r²SCAN molecular dynamics gives the recoil ejection of AlF from the surface of AlN(0001) with three F for every four top Al atoms (kick along the outward normal to the group AlF as a whole, which has 3 Al-N bonds to the surface and whose Al lies 1.67 Å below the highest atom, 1.00 nm² cell at 0 K, one trajectory after a recoil of 13.59 eV) a normal kinetic energy of AlF at 99.92 fs of 1.11 eV and a normal kinetic energy of AlF at 122.37 fs of 1.06 eV.